Simulation summary

Calculations on CuMg4O5 in C2/m with the RPA on the spins' coupling (on r2SCAN+U's orbitals) yield an E_AFM − EFM (RPA) of -55 meV per magnetic atom.